Simulation summary

| Formula | Space group | Case | Method | Remark | Result |
|---|---|---|---|---|---|
| Ba₂O₆SnZr | P4/mmm | - | PBEsol+U | without LO-TO splitting | highest optical phonon frequency at Γ 712 cm-1 |
| Ti2NbTa2C5 | R3m | -0.5% biaxial strain in the (10-10) plane | MACE-MPA-0 (machine-learned potential) | - | V/N 10.8 Å^3/atom |
| ZnSiN2 | P3m1 | +0.5% uniaxial strain along [0001] | PBEsol | - | mean transverse normal strain -0.099 % |
| rock-salt VC | Fm-3m | - | LDA | - | D(E) averaged from about 0.2 eV below to about 0.2 eV above EF 0.570 states/eV per atom; mean magnitude of the group velocity on the Fermi surface 4.631 10⁵ m/s; ħω_p (directional average) 6.084 eV; product of resistivity and electron mean free path, averaged over directions 6.414 10⁻¹⁶ Ω m² |
| BaCr₂O₆Sr | Fm3̄m | +3% (001) biaxial strain, out-of-plane dimension fixed | PBE | - | D(E) averaged from about 0.2 eV below to about 0.2 eV above EF 0.779 states/eV per atom; maximum atom-resolved spin moment 1.483 μB |
| Cl₃GeI₃InTl | R3m | - | LDA | - | V/N 30.1 Å^3/atom |
| Sb2Se2Te | R3m | +3% biaxial strain in the (0001) plane | LAK | - | calculated direct gap Eg,dir 0.253 eV |
| InO₃Sc | R3c | +0.5% biaxial strain parallel to (101̄0) | r²SCAN | - | strain-induced change in total energy 0.517 meV/atom; avg. in-plane stress (+ = tension) 1.347 GPa |
| GaLiSSe | - | 2D sheet | PBE | - | mean nearest-neighbour distance 2.469 Å; out-of-plane distance between the outermost atoms 5.686 Å; unit-cell edge length a 3.486 Å; average Li-site bond length (4 nearest neighbors) 2.655 Å |
| C₂Hf₂N₃Ti₃ | Cm | -3% biaxial strain parallel to (010) | PBEsol | - | calculated electronic band gap 0.00 eV |
| AgCo | P6̄m2 | - | PBE | - | D(E) averaged from about 0.2 eV below to about 0.2 eV above EF 0.980 states/eV per atom; mean magnitude of the group velocity on the Fermi surface 3.430 10⁵ m/s; spin polarisation of the electronic states near the Fermi level -69.84 %; maximum atom-resolved spin moment 1.818 μB |
| AlN₄Sc₂Y | C2 | - | PET-OMat-S (machine-learned potential) | - | V/N 11.7 Å^3/atom |